Simulation summary

Q: What does DFT (LDA) give for a neutral V<sub>As</sub> center (site 3 of 3) in ordered AlP<sub>0.25</sub>As<sub>0.75</sub> in Pmn2<sub>1</sub> (calculated in a cell of 32 atoms)?
A: The computed highest occupied to lowest unoccupied eigenvalue gap is 0.000 eV.

Q: What does hybrid DFT (HSE06) give for As<sub>14</sub>Au<sub>2</sub>Te<sub>19</sub> in P1 (intermediate pair)?
A: The computed highest occupied to lowest unoccupied eigenvalue gap is 0.000 eV.

Task: estimate the DFT (r2SCAN) result for a neutral Sb-on-Al antisite (next to 4 As) in GaAlAsSb in P-4m2 (32-atom cell).
Answer: computed highest occupied to lowest unoccupied eigenvalue gap 0.000 eV

Q: What does RS-DDH give for B substituting for C in NiC4N6 in P42/mnm (1 in 16)?
A: The computed highest occupied to lowest unoccupied eigenvalue gap is 3.091 eV, the total spin magnetic moment of the cell is 9 μB and the largest single-site spin moment (m<sub>max</sub>) is 1.773 μB.

Q: What does hybrid DFT (HSE06) give for a Rh<sub>Ru</sub> center in RuSr<sub>3</sub>NaO<sub>6</sub> in R-3c (1 out of 4) (remark: not the ground state)?
A: The computed highest occupied to lowest unoccupied eigenvalue gap is 1.353 eV, the total spin magnetic moment of the cell is 9 μB and the largest single-site spin moment (m<sub>max</sub>) is 2.142 μB.

Q: What does HISS give for a Te<sub>I</sub> center in AlSeI in C2/m (1 out of 12)?
A: The computed highest occupied to lowest unoccupied eigenvalue gap is 1.785 eV, the total spin magnetic moment of the cell is 1 μB and the largest single-site spin moment (m<sub>max</sub>) is 0.417 μB.

Q: What does GFN1-xTB (tight binding) give for Bi substituting for Se (8-fold site) in ZrSe2 in P4/nmm (1 in 16)?
A: The computed highest occupied to lowest unoccupied eigenvalue gap is 0.000 eV.

Q: What does AM05 give for a Hg<sub>Al</sub> center (site 1 of 2) in Al<sub>2</sub>In<sub>5</sub>Sb<sub>7</sub> in Cm (1 out of 6)?
A: The computed highest occupied to lowest unoccupied eigenvalue gap is 0.000 eV.

Q: What does HISS give for a neutral Zr vacancy in a sheet of ZrTiI4 (36-atom cell)?
A: The computed highest occupied to lowest unoccupied eigenvalue gap is 1.381 eV, the total spin magnetic moment of the cell is 2 μB and the largest single-site spin moment (m<sub>max</sub>) is 1.528 μB.

Q: What does B1WC give for Si substituting for As (site 3 of 3) in ScAs3S6 in P21/m (1 in 12)?
A: The computed highest occupied to lowest unoccupied eigenvalue gap is 0.698 eV, the total spin magnetic moment of the cell is 1 μB and the largest single-site spin moment (m<sub>max</sub>) is 0.187 μB.

Q: What does HSE03 give for orthorhombic VLiPO<sub>5</sub>?
A: The computed highest occupied to lowest unoccupied eigenvalue gap is 2.594 eV and the largest single-site spin moment (m<sub>max</sub>) is 1.012 μB.

Q: What does HSE06+SOC give for a neutral V<sub>B</sub> center (3-fold site) in KBOC (K<sub>3</sub>B<sub>6</sub>O<sub>10</sub>Cl) in R3m (calculated in a cell of 60 atoms)?
A: The computed highest occupied to lowest unoccupied eigenvalue gap is 2.658 eV, the total spin magnetic moment of the cell is 1 μB, the largest single-site spin moment (m<sub>max</sub>) is 0.728 μB and the magnitude of the largest atomic orbital magnetic moment is 0.010 μB.

Q: What does hybrid DFT (HSE06) give for Sb substituting for V in SrVO3 in P21/m (1 in 6)?
A: The computed highest occupied to lowest unoccupied eigenvalue gap is 1.536 eV, the total spin magnetic moment of the cell is 4 μB and the largest single-site spin moment (m<sub>max</sub>) is 0.794 μB.

Task: estimate the hybrid DFT (HSE06) result for a neutral V<sub>Te</sub> center in CrKSeTe in R3m (calculated in a cell of 28 atoms).
Answer: computed highest occupied to lowest unoccupied eigenvalue gap 0.000 eV, total spin magnetic moment of the cell 23 μB and largest single-site spin moment (m<sub>max</sub>) 3.650 μB

Q: What does DFT-PBEsol give for Zn substituting for Hg (site 1 of 2) in BeHg6Te7 in R3 (1 in 12)?
A: The computed highest occupied to lowest unoccupied eigenvalue gap is 0.000 eV.

Q: What does hybrid DFT (HSE06) give for SnPbSe<sub>2</sub> in R-3m?
A: The computed highest occupied to lowest unoccupied eigenvalue gap is 0.175 eV.

Q: What does DFT (LDA) give for a Bi<sub>Sn</sub> center (site 2 of 3) in Sn<sub>3</sub>Pb<sub>3</sub>SSe<sub>5</sub> in P3m1 (1 out of 12)?
A: The computed highest occupied to lowest unoccupied eigenvalue gap is 0.000 eV.

Q: What does DD-r2SCANH give for a H<sub>O</sub> center in MnBaCO<sub>3</sub>F<sub>2</sub> in P6<sub>3</sub>/m (1 out of 18)?
A: The computed highest occupied to lowest unoccupied eigenvalue gap is 4.226 eV, the total spin magnetic moment of the cell is 31 μB and the largest single-site spin moment (m<sub>max</sub>) is 4.423 μB.

Task: estimate the rev-vdW-DF2 result for a Si<sub>N</sub> center (site 1 of 5) in Al<sub>2</sub>Ga<sub>2</sub>BN<sub>5</sub> in Imm2 (x_Si = 10%).
Answer: computed highest occupied to lowest unoccupied eigenvalue gap 0.000 eV

Task: estimate the vdW-DF2 result for Bi substituting for Ge in ZrGeSiN4 in I212121 (1 in 4).
Answer: computed highest occupied to lowest unoccupied eigenvalue gap 0.000 eV

Task: estimate the MS2 result for ordered In<sub>0.5</sub>Ga<sub>0.5</sub>P<sub>0.25</sub>As<sub>0.75</sub> in P3m1.
Answer: computed highest occupied to lowest unoccupied eigenvalue gap 0.086 eV

Task: estimate the DFT-PBEsol result for a neutral Ga<sub>i</sub> center in Al<sub>2</sub>GaPSb<sub>2</sub> in P3m1 (calculated in a cell of 54 atoms).
Answer: computed highest occupied to lowest unoccupied eigenvalue gap 0.000 eV

Q: What does hybrid DFT (HSE06) give for Y15RuO24 in R-3?
A: The computed highest occupied to lowest unoccupied eigenvalue gap is 2.477 eV and the largest single-site spin moment (m<sub>max</sub>) is 0.886 μB.

Q: What does DFT (LDA) give for tin substituting for indium (site 2 of 4) in trigonal AlGaIn4Sb6 in P3m1 (Sn doping level: 6.25%)?
A: The computed highest occupied to lowest unoccupied eigenvalue gap is 0.000 eV.

Q: What does BLYP+D3 give for a neutral V<sub>H</sub> center in CdK<sub>2</sub>AsH in P2<sub>1</sub>/m (calculated in a cell of 30 atoms)?
A: The computed highest occupied to lowest unoccupied eigenvalue gap is 0.054 eV.

Q: What does BLYP give for rock-salt cadmium(II) sulfide?
A: The computed highest occupied to lowest unoccupied eigenvalue gap is 0.108 eV.

Q: What does hybrid DFT (HSE06) give for a neutral F vacancy (site 3 of 3) in Cs3CuF6 in P-1 (30-atom cell)?
A: The computed highest occupied to lowest unoccupied eigenvalue gap is 2.439 eV, the total spin magnetic moment of the cell is 5 μB and the largest single-site spin moment (m<sub>max</sub>) is 1.207 μB.

Q: What does DD-r2SCANH give for an Ag<sub>Mg</sub> center in Al<sub>2</sub>MgGeO<sub>6</sub> in C2/c (1 out of 4)?
A: The computed highest occupied to lowest unoccupied eigenvalue gap is 3.537 eV, the total spin magnetic moment of the cell is 1 μB and the largest single-site spin moment (m<sub>max</sub>) is 0.588 μB.

Q: What does optPBE-vdW give for a Fe<sub>Si</sub> center in high-pressure clinoenstatite (magnesium metasilicate) in C2/c (x_Fe = 12.5%)?
A: The computed highest occupied to lowest unoccupied eigenvalue gap is 0.709 eV.

Task: estimate the LC-ωPBE result for a neutral V<sub>Mn</sub> center (9-fold site) in Mn<sub>2</sub>Ca<sub>2</sub>O<sub>2</sub>SSe in P1 (calculated in a cell of 32 atoms).
Answer: computed highest occupied to lowest unoccupied eigenvalue gap 6.117 eV, total spin magnetic moment of the cell 3 μB and largest single-site spin moment (m<sub>max</sub>) 4.141 μB

Task: estimate the r2SCAN+D3(BJ)-ATM result for a neutral Ge vacancy (site 2 of 5) in Ge11Si in P31m (72-atom cell).
Answer: computed highest occupied to lowest unoccupied eigenvalue gap 0.000 eV

Q: What does DFT-PBEsol give for a Ga<sub>Al</sub> center (next to 3 C) in Al<sub>6</sub>C<sub>3</sub>N<sub>2</sub> in R-3m (1 out of 24)?
A: The computed highest occupied to lowest unoccupied eigenvalue gap is 0.000 eV.